First-principles data

Calculations on FeCrIrO6 in P-31c with r²SCAN+U yield a PDOS(E_F) of iron 3d orbitals per eV per atom of Fe of 0.013, a PDOS(E_F) of chromium 3d orbitals per eV per atom of Cr of 0.28, a PDOS(E_F) of iridium 5d orbitals per eV per atom of Ir of 0.13 and a PDOS(E_F) of oxygen 2p orbitals per eV per atom of O of 0.082.
With DFT-r2SCAN, we obtain for Y4Au2In5 in P2/m an elastic stiffness constant C46 of 2.7 GPa.
With DFT-HSE06, we obtain for C34H28N4 in C2/m a computed smallest valence-to-conduction band separation at the same k-point of 1.60 eV and a computed energy gap including spin-orbit interaction of 1.60 eV.
With r²SCAN+rVV10 shifted to the HSE06 gap, we obtain for AcPdI in R-3m a computed blueshift of the absorption onset from the bandgap of 0.06 eV, a photon energy hν at the 10 per micron onset of direct absorption of 0.69 eV, a direct-transition absorption coefficient α(589 nm) of 36 per μm and an ideal solar cell efficiency η (thickness L = 0.5 μm, direct absorption) of 17.0 %.
Calculations on HfCu6Ga6 in Immm with DFT-r2SCAN yield a mean Hf Bader volume of 15.2 Å3, a mean Cu Bader volume of 12.5 Å3 and a mean Ga Bader volume of 14.9 Å3.
Calculations on Au5In in Cmmm with DFT-r2SCAN yield a zz component of the In electric-field-gradient tensor in its principal axis system of 0.91 ×10²¹ V/m², a η of the EFG at In of 0.86, a magnitude of C_Q(In) of 17.0 MHz and a highest zero-field quadrupole resonance frequency of the In nuclei of 2.65 MHz.
With DFT-HSE06, we obtain for Ba3TeS2 in Immm a computed energy gap of 2.48 eV.
Calculations on Y6CoIn2 in Fm-3m with DFT-r2SCAN yield an interband contribution to ε_2 at 3 eV of 14 and an interband contribution to ε_2 at 5 eV of 8.0.
With DFT-r2SCAN, we obtain for Sc6In2N in Fm-3m a cell volume per atom of 20.3 Å³/atom.
With DFT-r2SCAN, we obtain for Pd4Ga3Al in R3 a magnitude of C_Q(Al) of 7.00 MHz and a highest zero-field quadrupole resonance frequency of the Al nuclei of 2.10 MHz.
Calculations on TlZnAsSe3 in P2_1/m with r²SCAN+rVV10 yield an energy above hull (E_hull) of 51 meV atom⁻¹, an atomization energy per atom of 2.95 eV per atom, a mass density of 6.25 g/cm^3 and a formation enthalpy with spin-orbit coupling of -0.390 eV per atom.
With r²SCAN+rVV10, we obtain for Ce6NiBr10 in P-1 a ΔH_f of -1.75 eV per atom.
Calculations on SmRu2Ge2 in I4/mmm with DFT-r2SCAN yield a zz component of the Ru electric-field-gradient tensor in its principal axis system of 4.41 ×10²¹ V/m², a η of the EFG at Ru of 0.00, a magnitude of C_Q(Ru) of 49.1 MHz, a highest zero-field quadrupole resonance frequency of the Ru nuclei of 14.7 MHz, a zz component of the Ge electric-field-gradient tensor in its principal axis system of 7.60 ×10²¹ V/m² and a η of the EFG at Ge of 0.00.
Calculations on YCo6Si4 in P-6m2 with DFT-r2SCAN yield a resistivity × MFP, worst axis of 27.3 ×10⁻¹⁶ Ω m².
With DFT-r2SCAN, we obtain for Ru2CrAl in P4/mmm a bulk modulus B_0 of 235 GPa.
Calculations on TbMgCo4 in F-43m with DFT-r2SCAN yield a first-neighbor distance r(Co–Co) of 2.48 Å, a nearest-neighbour Mg–Co distance of 2.91 Å and a nearest-neighbour Tb–Co distance of 2.91 Å.